We ran r2SCAN meta-GGA on an In atom (neighbours O at 2.13, 2.16, 2.28, 2.29 and 2.39 Å; nearest metal Ga at 3.21 Å; 1.94 Å from the defect) with the most spin in its sphere at an O vacancy (charge +1; the missing O was bonded to 3 In and 1 Ga; nearest metals In at 1.9 Å, In at 2.0 Å, Ga at 2.4 Å, In at 2.8 Å and Zn at 3.3 Å) in non-crystalline In–Ga–Zn oxide with [In]:[Ga]:[Zn] = 2:1:1 (remark: not checked against measurements; a learned potential made the glass; it may ionize in a larger cell; this method's Ga and In couplings were 30 to 70% too small in two measured radicals; the isotropic part lacks core polarization; this form is never the stable one in HSE06) and found that its ¹¹⁵In Fermi contact hyperfine coupling is 3939 MHz, its ¹¹⁵In hyperfine coupling tensor principal component (smallest in magnitude) is 3874 MHz, its ¹¹⁵In hyperfine coupling tensor principal component (intermediate in magnitude) is 3876 MHz and its largest-magnitude eigenvalue of the In-115 hyperfine matrix is 4067 MHz. When an In atom (neighbours O at 2.11, 2.11, 2.18, 2.21 and 2.31 Å; nearest metal Zn at 3.07 Å; 1.97 Å from the defect) with the most spin in its sphere at an O vacancy (charge +1; the missing O was bonded to 3 In; nearest metals In at 2.0 Å, In at 2.1 Å, In at 2.3 Å, In at 3.3 Å and Ga at 3.6 Å) in non-crystalline In–Ga–Zn oxide with [In]:[Ga]:[Zn] = 3:1:1 is calculated with r2SCAN meta-GGA (remark: not checked against measurements; a learned potential made the glass; it may ionize in a larger cell; this method's Ga and In couplings were 30 to 70% too small in two measured radicals; the isotropic part lacks core polarization; this form is never the stable one in HSE06), the ¹¹⁵In Fermi contact hyperfine coupling is 1207 MHz, the ¹¹⁵In hyperfine coupling tensor principal component (smallest in magnitude) is 1170 MHz, the ¹¹⁵In hyperfine coupling tensor principal component (intermediate in magnitude) is 1176 MHz and the largest-magnitude eigenvalue of the In-115 hyperfine matrix is 1276 MHz. We ran HSE06 on r2SCAN geometries on an In atom (neighbours O at 2.15, 2.18, 2.19, 2.23, 2.29 and 2.45 Å; nearest metal Zn at 3.09 Å; 4.93 Å from the defect) at an O vacancy (charge +1; the missing O was bonded to 3 In; nearest metals In at 1.8 Å, In at 2.0 Å, In at 2.2 Å, In at 3.6 Å and In at 3.6 Å) in amorphous oxide of In and Zn in the atomic ratio 5:1 (remark: not checked against measurements; a learned potential made the glass; this method's Ga and In couplings were 30 to 70% too small in two measured radicals; the isotropic part lacks core polarization; this form is never the stable one in HSE06) and found that its ¹¹⁵In Fermi contact hyperfine coupling is 31.1 MHz, its ¹¹⁵In hyperfine coupling tensor principal component (smallest in magnitude) is 29.3 MHz, its ¹¹⁵In hyperfine coupling tensor principal component (intermediate in magnitude) is 29.5 MHz and its largest-magnitude eigenvalue of the In-115 hyperfine matrix is 34.4 MHz. When an In atom (neighbours O at 2.00, 2.07, 2.11, 2.23 and 2.24 Å; nearest metal In at 3.18 Å; 3.2 Å from the defect) at interstitial H (charge 0; as H on metal; nearest metals Zn at 1.7 Å, Zn at 1.8 Å, Zn at 2.8 Å, Zn at 2.9 Å and In at 2.9 Å) in amorphous In-Zn oxide (In:Zn = 1:3) is calculated with HSE06 on r2SCAN geometries (remark: a learned potential made the glass; the structure isn't a minimum in HSE06; this method's Ga and In couplings were 30 to 70% too small in two measured radicals; the isotropic part lacks core polarization; this form is never the stable one in HSE06), the ¹¹⁵In Fermi contact hyperfine coupling is -25.0 MHz, the ¹¹⁵In hyperfine coupling tensor principal component (smallest in magnitude) is -24.0 MHz, the ¹¹⁵In hyperfine coupling tensor principal component (intermediate in magnitude) is -24.7 MHz and the largest-magnitude eigenvalue of the In-115 hyperfine matrix is -26.3 MHz. When an In atom (neighbours O at 2.12, 2.14, 2.16, 2.16, 2.25 and 2.33 Å; nearest metal Ga at 3.08 Å; 4.63 Å from the defect) at an O vacancy (charge +1; the missing O was bonded to 1 In, 1 Ga and 1 Zn; nearest metals Ga at 1.7 Å, In at 2.2 Å, Zn at 3.0 Å, Zn at 3.4 Å and Zn at 3.8 Å) in a-InGaZnO₄ at a low density of 5.24 g/cm³ is calculated with LAK on r2SCAN geometries (remark: not checked against measurements; a learned potential made the glass; the isotropic part lacks core polarization; this form is never the stable one in HSE06), the ¹¹⁵In Fermi contact hyperfine coupling is -22.4 MHz, the ¹¹⁵In hyperfine coupling tensor principal component (smallest in magnitude) is -22.1 MHz, the ¹¹⁵In hyperfine coupling tensor principal component (intermediate in magnitude) is -22.1 MHz and the largest-magnitude eigenvalue of the In-115 hyperfine matrix is -22.9 MHz. We ran LAK on r2SCAN geometries on an In atom (neighbours O at 2.03, 2.12, 2.24 and 2.25 Å; nearest metal Ga at 3.11 Å; 1.9 Å from the defect) at an O vacancy (charge +1; the missing O was bonded to 1 In and 1 Ga; nearest metals Ga at 1.9 Å, In at 1.9 Å, Ga at 2.7 Å, Zn at 3.0 Å and Ga at 3.6 Å) in amorphous In-Ga-Zn oxide (In:Ga:Zn = 1:4:1) (remark: not checked against measurements; a learned potential made the glass; the isotropic part lacks core polarization; this form is never the stable one in HSE06) and found that its ¹¹⁵In Fermi contact hyperfine coupling is 1572 MHz, its ¹¹⁵In hyperfine coupling tensor principal component (smallest in magnitude) is 1510 MHz, its ¹¹⁵In hyperfine coupling tensor principal component (intermediate in magnitude) is 1511 MHz and its largest-magnitude eigenvalue of the In-115 hyperfine matrix is 1697 MHz. When the metal with the most spin at an O vacancy holding one H (charge 0; with one electron trapped on metals) in amorphous oxide of In and Ga in the atomic ratio 1:5 is calculated with LAK on r2SCAN geometries (remark: not checked against measurements; a learned potential made the glass; the isotropic part lacks core polarization; such forms are almost never the stable ones; most sites may ionize in a larger cell; some sites aren't minima in HSE06), the isotropic ¹¹⁵In hyperfine coupling (mean over 5 sites where that is In) is 4661 MHz, the lowest ¹¹⁵In Fermi contact hyperfine coupling over 5 sites where the metal in question is In is 2676 MHz, the ¹¹⁵In isotropic hyperfine constant A_iso (highest of the 5 sites at which that atom is In) is 6592 MHz and the scatter (1σ) of the isotropic ¹¹⁵In hyperfine coupling (over 5 sites where that is In) is 1631 MHz. When an In atom (neighbours O at 2.09, 2.09, 2.09, 2.16 and 2.29 Å; nearest metal In at 3.22 Å; 3.16 Å from the defect) at an O vacancy holding one H (charge 0; as H on metal; the missing O was bonded to 1 In and 2 Zn; nearest metals Zn at 1.8 Å, Zn at 2.0 Å, In at 2.1 Å, In at 3.2 Å and Zn at 3.3 Å) in amorphous oxide of In and Zn in the atomic ratio 1:2 is calculated with LAK on r2SCAN geometries (remark: not checked against measurements; a learned potential made the glass; it may ionize in a larger cell; the isotropic part lacks core polarization; this form is never the stable one in HSE06), the ¹¹⁵In Fermi contact hyperfine coupling is 123 MHz, the ¹¹⁵In hyperfine coupling tensor principal component (smallest in magnitude) is 120 MHz, the ¹¹⁵In hyperfine coupling tensor principal component (intermediate in magnitude) is 120 MHz and the largest-magnitude eigenvalue of the In-115 hyperfine matrix is 129 MHz.